DFT results

With r2SCAN, we obtain for Pd₈In₂Se in Immm, #71 a volume-normalized absorption cross section of a small nanosphere in water (400–700 nm) of 20 μm²/μm³ and a volume-normalized absorption cross section of a small nanosphere in water (700–1350 nm) of 5.1 μm²/μm³.

With r2SCAN, we obtain for Mo₂RuB₂ in Pnnm, #58 a volume-normalized absorption cross section of a small nanosphere in water (400–700 nm) of 11 μm²/μm³ and a volume-normalized absorption cross section of a small nanosphere in water (700–1350 nm) of 3.3 μm²/μm³.

With r2SCAN, we obtain for MoMn2PtN in P4/mmm a volume-normalized absorption cross section of a small nanosphere in water (400–700 nm) of 18 μm²/μm³ and a volume-normalized absorption cross section of a small nanosphere in water (700–1350 nm) of 5.6 μm²/μm³.

Calculations on SrHf₃As₄ in P6₃/mmc, #194 with r2SCAN yield a volume-normalized absorption cross section of a small nanosphere in water (400–700 nm) of 13 μm²/μm³ and a volume-normalized absorption cross section of a small nanosphere in water (700–1350 nm) of 11 μm²/μm³.

With r2SCAN, we obtain for Pt₂Cu₅Zn in Pbam, #55 a volume-normalized absorption cross section of a small nanosphere in water (400–700 nm) of 18 μm²/μm³ and a volume-normalized absorption cross section of a small nanosphere in water (700–1350 nm) of 3.4 μm²/μm³.

Calculations on Ag2I2Cl5 in C2/m with r²SCAN+rVV10 yield a volume-normalized absorption cross section of a small nanosphere in water (400–700 nm) of 8.7 μm²/μm³ and a volume-normalized absorption cross section of a small nanosphere in water (700–1350 nm) of 13 μm²/μm³.

Calculations on Ca₂Cu₃Si in R3̄m, #166 with r2SCAN yield a volume-normalized absorption cross section of a small nanosphere in water (400–700 nm) of 30 μm²/μm³ and a volume-normalized absorption cross section of a small nanosphere in water (700–1350 nm) of 4.3 μm²/μm³.

Calculations on scandium monotelluride (ScTe) in P6₃/mmc, #194 with r2SCAN yield a volume-normalized absorption cross section of a small nanosphere in water (400–700 nm) of 23 μm²/μm³ and a volume-normalized absorption cross section of a small nanosphere in water (700–1350 nm) of 12 μm²/μm³.

Calculations on LaZr₂ in Cmcm, #63 with r2SCAN yield a volume-normalized absorption cross section of a small nanosphere in water (400–700 nm) of 13 μm²/μm³ and a volume-normalized absorption cross section of a small nanosphere in water (700–1350 nm) of 3.4 μm²/μm³.

Calculations on CuGaO2 in I-42d with r2SCAN yield a volume-normalized absorption cross section of a small nanosphere in water (400–700 nm) of 7.1 μm²/μm³ and a volume-normalized absorption cross section of a small nanosphere in water (700–1350 nm) of 10 μm²/μm³.

Calculations on ordered Mg₂IrSn₀.₅Si₀.₅ in P6̄m2, #187 with r2SCAN yield a volume-normalized absorption cross section of a small nanosphere in water (400–700 nm) of 19 μm²/μm³ and a volume-normalized absorption cross section of a small nanosphere in water (700–1350 nm) of 5.0 μm²/μm³.

Calculations on YCuZn₁₁ in C2/m, #12 with r2SCAN yield a volume-normalized absorption cross section of a small nanosphere in water (400–700 nm) of 11 μm²/μm³ and a volume-normalized absorption cross section of a small nanosphere in water (700–1350 nm) of 4.0 μm²/μm³.

Calculations on Cu2Ag2AuZn2 in C2/m with r2SCAN yield a volume-normalized absorption cross section of a small nanosphere in water (400–700 nm) of 27 μm²/μm³ and a volume-normalized absorption cross section of a small nanosphere in water (700–1350 nm) of 0.94 μm²/μm³.

Calculations on ScMgPdIn in F4̄3m, #216 with r2SCAN yield a volume-normalized absorption cross section of a small nanosphere in water (400–700 nm) of 23 μm²/μm³ and a volume-normalized absorption cross section of a small nanosphere in water (700–1350 nm) of 6.3 μm²/μm³.

With r2SCAN, we obtain for HfPd₆Au in P4/mmm, #123 a volume-normalized absorption cross section of a small nanosphere in water (400–700 nm) of 11 μm²/μm³ and a volume-normalized absorption cross section of a small nanosphere in water (700–1350 nm) of 6.1 μm²/μm³.

Calculations on Ti₅Ge₂Bi in I4/mcm, #140 with r2SCAN yield a volume-normalized absorption cross section of a small nanosphere in water (400–700 nm) of 15 μm²/μm³ and a volume-normalized absorption cross section of a small nanosphere in water (700–1350 nm) of 6.2 μm²/μm³.

With r2SCAN, we obtain for CaPd₂Sn₂ in P4/nmm, #129 a volume-normalized absorption cross section of a small nanosphere in water (400–700 nm) of 37 μm²/μm³ and a volume-normalized absorption cross section of a small nanosphere in water (700–1350 nm) of 3.9 μm²/μm³.

Calculations on Zr₂RhPd in Pmc2₁, #26 with r2SCAN yield a volume-normalized absorption cross section of a small nanosphere in water (400–700 nm) of 13 μm²/μm³ and a volume-normalized absorption cross section of a small nanosphere in water (700–1350 nm) of 5.2 μm²/μm³.

With r2SCAN, we obtain for Pd₆Cu₅Te in Immm, #71 a volume-normalized absorption cross section of a small nanosphere in water (400–700 nm) of 20 μm²/μm³ and a volume-normalized absorption cross section of a small nanosphere in water (700–1350 nm) of 4.4 μm²/μm³.

With r2SCAN, we obtain for Mg₅Ag₂ in C2/c, #15 a volume-normalized absorption cross section of a small nanosphere in water (400–700 nm) of 8.3 μm²/μm³ and a volume-normalized absorption cross section of a small nanosphere in water (700–1350 nm) of 2.6 μm²/μm³.

With r2SCAN, we obtain for ScCrRu₂C in P4/mmm, #123 a volume-normalized absorption cross section of a small nanosphere in water (400–700 nm) of 9.7 μm²/μm³ and a volume-normalized absorption cross section of a small nanosphere in water (700–1350 nm) of 2.2 μm²/μm³.

Calculations on RhPt₇ in Fm3̄m, #225 with r2SCAN yield a volume-normalized absorption cross section of a small nanosphere in water (400–700 nm) of 10 μm²/μm³ and a volume-normalized absorption cross section of a small nanosphere in water (700–1350 nm) of 1.9 μm²/μm³.

With r2SCAN, we obtain for Ta₂GeC in P6₃/mmc, #194 a volume-normalized absorption cross section of a small nanosphere in water (400–700 nm) of 13 μm²/μm³ and a volume-normalized absorption cross section of a small nanosphere in water (700–1350 nm) of 4.5 μm²/μm³.

With r2SCAN, we obtain for SrMgGa in P4/nmm, #129 a volume-normalized absorption cross section of a small nanosphere in water (400–700 nm) of 22 μm²/μm³ and a volume-normalized absorption cross section of a small nanosphere in water (700–1350 nm) of 6.9 μm²/μm³.